bare, unpassivated (-111) surface of the monoclinic polymorph of HfO2, Cl atom (bonded to Mo, and to Hf of the surface; Cl-Mo 2.69 Å, Cl-surface Hf 2.54 Å) of intact adsorbed MoOCl4, at a coverage of 0.76/nm² | r2SCAN on r2SCAN+rVV10 geometries | Bader charge of Cl (ground state) -0.66 e | Bader charge of Cl (with the core hole, counting its charge) 0.03 e | adsorbate's gain of Bader electrons with the core hole (which overstates the charge transfer) 0.19